First-principles data

[r²SCAN] Σ7 (321)[-111] symmetric tilt grain boundary in rock-salt TiN: shortest nitrogen-nitrogen distance = 2.45 angstrom, nearest-neighbour N–Ti spacing (minimum) = 1.96 angstrom, shortest titanium-titanium distance = 2.52 angstrom
[r²SCAN] (30-34) twin grain boundary in WC-structure TaN (remark: a lower structure may exist): shortest distance between two nitrogen atoms = 2.44 angstrom, shortest N···Ta contact = 2.07 angstrom, shortest distance between two tantalum atoms = 2.83 angstrom